Computed values

C in place of one Si atom in the top plane of the Si-terminated CoSi2(111) surface by r2SCAN+rVV10 on rescaled rev-vdW-DF2 geometries (remark: the same calculation in rev-vdW-DF2 missed its lab check on pure metals; the thin clean slab is slightly more stable with its upper planes slid) → ΔE for host + CH4(g) → host with C in place of one Si + 2 H2(g) + Si(s) 3.88 eV
a single Cu adatom on Ta(110) with Au in a quarter of its top layer by r2SCAN+rVV10 (remark: this method missed its lab check on metal adatoms; the added element's arrangement is assumed) → ΔE_ads from the free atom (negative = exothermic) -3.821 eV
t-phase Hf0.5Zr0.5O2 (P42/nmc) with 6.25% Gd (cation-site basis) and 1.56% compensating O vacancies (O-site basis), epitaxial constraint: polar phase (001), biaxial strain -1%, orientation of lowest energy for this phase, 1 SQS, Hf15Zr15Gd2O63 by r2SCAN+rVV10 (remark: not checked against measurements; the tetragonal cell is distorted, and is tetragonal only on average) → shortest axis of the pseudocubic unit cell 5.007 Å, bpc (apc ≤ bpc ≤ cpc) 5.188 Å, longest cell edge in the pseudocubic setting 5.216 Å
a-HfO2 (6.7 OH/nm²), surface Hf atom (bonded to 7 O; 3.3 Å below the surface's top heavy atom; one of 2 alike) by PBEsol ΔSCF on r2SCAN+rVV10 geometries (remark: its lab check passed, but had no case like this; one small patch, and a learned potential made the glass; less sure for a transition metal in a compound) → ΔBE(Hf 4f7/2) vs. the substrate peak 0.19 eV
amorphous In-Ga-Zn oxide (In:Ga:Zn = 1:1:2), O atom (bonded to 1 In and 2 Zn; 3.58 Å from the defect) at interstitial H (charge -1; as H on metal; nearest metals Ga at 1.6 Å, Zn at 1.9 Å, Zn at 2.3 Å, In at 3.0 Å and Zn at 3.2 Å) by DFT (r2SCAN) (remark: not checked against measurements; a learned potential made the glass; usually not the lowest form at this charge; includes a lasting rearrangement of the glass; without the cell's charged background, about 0.2 eV higher per unit of positive charge; with the core hole its sign may differ) → initial-state O 1s core-level binding energy shift relative to the O average in the defect-free film -0.06 eV, initial-state O 1s core-level binding energy shift relative to the same atom in the defect-free structure 0.05 eV
adsorbate-free MgO(100), reaction Mg* + In(CH3)3(g) → [1 In in Mg's place, with 1 CH3 adsorbed]* + Mg(CH3)2(g) at a top Mg atom (originally bonded to 5 O), 1.41 nm² surface cell by HSE06-D3(BJ)//r2SCAN+rVV10 (remark: not checked against measurements) → reaction energy of the conversion 2.26 eV
gas-phase formation of SiH3⁻ from Si(SiH3)⁻ by loss of atomic Si by ωB97M-V//ωB97X-D3(BJ) (remark: not checked against measurements) → dissociation energy D_0 2.74 eV
the reaction Al(CH3CH(CH2)CH3)2(acac)* → Al(CH3CH(CH2)CH3)2* + acac* on Al/Rh-terminated RhAl(110), acac: acetylacetonate by optB88-vdW//rev-vdW-DF2 (remark: this method puts whole depositions too far uphill) → ΔrE for separately adsorbed species 0.44 eV
isolated slab with 6 metal-atom layers built from bulk ferroelectric Pca21 Hf0.5Zr0.5O2 in the (100) orientation, P ∥ c, alternating Hf/Zr planes, 3 H2O(ads)/26 Å² on each face by HSE06 on r2SCAN+rVV10 geometries (remark: not checked against measurements; some molecules are loosely bound and turn easily; sensitive to the arrangement of H) → ΔE_vac (P+ surface minus P− surface) -1.33 eV, ΔIP vs. bare film (bulk VBM reference, mean of both surfaces) -1.97 eV
Si, substitutional Zn impurity next to a Fe interstitial defect, charge 0, spin 2, about Cs symmetry, nucleus: Si with 4 Si at 2.34 to 2.41 Å and 1 Fe at 2.48 Å, 2.48 Å from the atom with the most spin, mean of 2 alike by hybrid DFT (HSE06) (remark: the isotropic part lacks core polarization) → ²⁹Si principal hyperfine coupling constant (smallest in magnitude) 1.59 MHz, ²⁹Si A-tensor principal component of second-largest magnitude 3.01 MHz, largest-magnitude principal value of the ²⁹Si hyperfine tensor 5.16 MHz
SiH3(NiPr2) adsorbed on bare β-Ga2O3(010), coverage 0.73 per nm², intact by r2SCAN+rVV10 (remark: partly dissociated, with a bond stretched by over 18%; the surface is metastable, as it has a lower form; at best metastable, as a reacted form is lower in r2SCAN+rVV10) → net QTAIM charge of the adsorbate 0.44 e, shift in the local vacuum level above the surface upon adsorption -0.91 eV
Y-doped t-HfO2 (P42/nmc, 6.25% cation substitution, 1.56% of O sites vacant for charge compensation, dopants filling successive cation planes normal to the polar-phase c axis), σ = 0, Hf30Y2O63 supercell by r2SCAN+rVV10 (remark: the cell is held, and may deform if free) → effective polar optical phonon frequency 172 cm⁻¹
rutile TiO2 in P4_2/mnm, no. 136, Al replacing Ti next to a vacancy on the O sublattice, charge +2, spin 1/2, about C1 symmetry, nucleus: O with 2 Ti at 1.86 to 2.12 Å and 1 Al at 1.89 Å, 2.58 Å from the atom with the most spin by hybrid DFT (HSE06) (remark: the sign means little, as η is near 1) → ¹⁷O CQ -2.07 MHz, EFG asymmetry parameter η 0.92
Ge, substitutional P impurity next to a substitutional P impurity, most favourable atomic arrangement for each defect charge by DD-r2SCAN → lowest principal elastic dipole moment at charge 0 (positive sign: defect expands the lattice) -6.8 eV, intermediate eigenvalue of the elastic dipole tensor in charge state 0 (positive for lattice expansion) -6.8 eV, maximum eigenvalue of the elastic dipole tensor Pij for q = 0 (positive = expansive) 12.7 eV
free-standing (-101) slab of monoclinic (P21/c) ZrO2 with 8 cation layers, NH3 uptake: 1 per 35 Å² per face by LDA on r2SCAN+rVV10 geometries (remark: not checked against measurements; sensitive to the arrangement of H) → unsigned vacuum potential jump ΔV_vac between opposite faces 0.01 eV
NiSi in Pnma, free-standing 0.74 nm diameter [001] nanowire, 20 atoms per repeat, as Ni10Si10, 300 K, current along the wire, by projection on atomic spheres by DFT (r2SCAN) (remark: partly reconstructed from the ideal cut; very sensitive to the Fermi level) → proportion of the total ballistic conductance G_bal on atoms with reduced coordination 85.0 %
Ge-doped stepped Ru(10-15) (one dopant atom on the Ru site 2.3 Å below the surface) by rev-vdW-DF2 (remark: this method missed its lab check on pure metals) → formation energy of substitutional Ge on the Ru site (referenced to the elemental solids) -0.08 eV, E_segr from a like site at 3.9 Å depth to this site (negative if exothermic) -0.32 eV
aqueous cleavage of the Si-O bond of SiH3-OSiH3 (a cluster model of hydrogen silsesquioxane) by acid hydrolysis with H3O⁺, 3 additional explicit water molecules, 1 M etchant, associative mechanism by LC-ωPBE-D3(BJ)/SMD//B3LYP-D4 (remark: this method missed its lab check; the change with temperature is unreliable; probably too high, as the hydronium must stay beside the bond) → log10 of the Eyring rate constant per bond (s⁻¹) at 80 °C and 1 M etchant 0.6, log10 of the Eyring rate constant per bond (s⁻¹) at 160 °C and 1 M etchant 1.3
free pair of neutral indium and mercury atoms, lowest electronic state found, unrestricted calculation by scalar-relativistic r2SCAN → net number of unpaired electrons at 1.6 Å 1, net number of unpaired electrons at 1.8 Å 1, net number of unpaired electrons at 2 Å 1, net number of unpaired electrons at 2.2 Å 1, net number of unpaired electrons at 2.4 Å 1, net number of unpaired electrons at 2.6 Å 1
amorphous In-Ga oxide (In:Ga = 1:2), O atom (bonded to 1 In and 2 Ga; 2.65 Å from the defect) at an O vacancy holding one H (charge -1; as H on metal; the missing O was bonded to 2 In and 2 Ga; nearest metals Ga at 1.9 Å, Ga at 2.4 Å, In at 2.5 Å, In at 2.6 Å and In at 2.7 Å) by HSE06 on r2SCAN geometries (remark: such values missed their lab check; a learned potential made the glass; metals trap two of the electrons, and in HSE06 such forms are almost never as stable as charge +1) → ¹⁷O QCC (C_Q) 5.76 MHz
reaction [Pt(H2O)4]²⁺ + C3H4N2 ⇌ [Pt(C3H4N2)(H2O)3]²⁺ + H2O in aqueous solution, ligand, in any protonation state: pyrazole by r2SCAN-D4/SMD//B3LYP-D4 with no outer waters (remark: the same calculation in ωB97M-V/SMD missed its lab check; the method's mean absolute error on like measurements is 8.8 log units) → log₁₀ K_bind (25 °C) 13.7
a-SiO2 (4.1 OH/nm²), reaction O-[C3H9Si]* + CoCp2 → O-Co(C5H5)* + [C3H9Si]C5H5 (CoCp2 = bis(cyclopentadienyl)cobalt) at a full inhibitor layer of (dimethylamino)trimethylsilane (bound by SiMe3(NMe2) + H* → SiC3H9* + C2H7N; 2.8 per nm²), lateral cell area 1.45 nm², under 10 Pa of gas by transition-state theory on HSE06-D3(BJ)//r2SCAN+rVV10 (remark: not checked against measurements; from a constrained structure, not a true saddle; one patch of a glass that a learned potential made; the final products' energy is unknown; the slab has a lower form; with estimated vibrations) → log10 of the net rate per site in s⁻¹ at 150 °C, for this reaction in the absence of competing ones -40.8, log10 of the net rate per site in s⁻¹ at 250 °C, for this reaction in the absence of competing ones -33.2, log10 of the net rate per site in s⁻¹ at 350 °C, for this reaction in the absence of competing ones -28.0
TiO in P-62m, no. 189 by r2SCAN+rVV10//rev-vdW-DF2 (remark: not checked against measurements) → enthalpy of formation at 298 K from solid Ti and O2 gas at 1 bar (harmonic approximation) -2.871 eV atom⁻¹
wz-ZnO with Ti and compensating vacancies on 4.17% and 4.17% of the cation lattice sites, respectively, fully relaxed, single Zn44Ti2O48 SQS by DFT (PBEsol) (remark: not checked against measurements) → lattice parameter a 3.235 Å, unit-cell parameter c 5.206 Å
the gas-phase abstraction Ni(acac)2 + H → Ni(CH3C(O)CHC(CH2)O)(acac) + H2, acac: acetylacetonate by ωB97X-D3(BJ) (remark: a ground state's spin is unsure) → activation entropy at 298 K and 1 bar (from separated reactants, quartet path) -98.1 J/(mol K), zero-point contribution to the activation enthalpy (from separated reactants, quartet path) -6.7 kJ/mol
the reaction CH3CH* + O* → CH2CH* + OH* on Mo(321) by optB88-vdW//rev-vdW-DF2 (remark: not checked against measurements) → ΔrE for separately adsorbed species 0.02 eV
the reaction MoO2(HBr)(NH)Br* → MoO2(NH)Br* + HBr* on Mo/N-terminated β-Mo2N(001) by r2SCAN+rVV10//rev-vdW-DF2 (remark: this method puts whole depositions too far uphill; the program warned about an electronic state) → ΔrE for separately adsorbed species -0.30 eV
Nb5Pd4As4 in I4/m, no. 87, DFT-r2SCAN optimised crystal structure by PBEsol + Boltzmann transport with a constant relaxation time (remark: the same calculation in r2SCAN missed its lab check on Hall coefficients for a constant mean free path) → ordinary RH (B ∥ a, B → 0, 295 K) 1.26 ×10⁻¹⁰ m³/C, ordinary Hall resistivity per unit field ρH/B at 295 K for weak B along c (negative for electron-like conduction) 10.6 ×10⁻¹⁰ m³/C, ordinary Hall effect (OHE) coefficient averaged over orientations at 295 K (weak field, negative for electrons) 4.37 ×10⁻¹⁰ m³/C
an O vacancy holding one H in amorphous In-Ga-Zn oxide (In:Ga:Zn = 4:2:3), mean over sites by DD-PBE0 (remark: a learned potential made the glass; not checked against measurements; leaves out sites that trap nothing, so probably too deep for the whole film; some of its traps are shallow in r2SCAN, and may ionise in a larger cell) → (+/−) charge transition level below the CBM -0.46 eV, (+1/-1) charge transition level below the conduction band minimum, after any downhill hop in each charge state -0.58 eV
V_O in low-density a-InGaZnO4 (5.53 g/cm³), realization no. 2 of the 168-atom cell by HSE06 (relaxed in HSE06) (remark: a learned potential made the glass; not checked against measurements) → long-range migration enthalpy Em from the ground-state site, q = +2 1.66 eV
amorphous In-Ga-Zn-O (In:Ga:Zn = 5:1:3), O atom (bonded to 3 In and 1 Zn at 1.97 to 2.28 Å), non-defective cell, melt-quench realization 4 by HSE06 on r2SCAN geometries (remark: such values missed their lab check; a learned potential made the glass) → ¹⁷O QCC (C_Q) 2.34 MHz
free pair of neutral iron and indium atoms, lowest electronic state found, unrestricted calculation by scalar-relativistic r2SCAN → net number of unpaired electrons at 0.8 Å 1, net number of unpaired electrons at 1 Å 5, net number of unpaired electrons at 1.1 Å 5, net number of unpaired electrons at 2 Å 3